Task: estimate the r2SCAN+rVV10 result for a single Ru adatom on W(110) with 0.25 ML In substituted into the top layer (remark: the added element's arrangement is assumed).
Answer: minimum adatom–W distance in the ground-state adsorption geometry 2.44 angstrom, height h at the preferred adsorption site, above the top atom of the clean surface 1.10 angstrom, Bader partial charge at the energetically preferred site -0.67 e and absolute Hirshfeld spin moment of the adatom at its most stable site 0.00 μ_B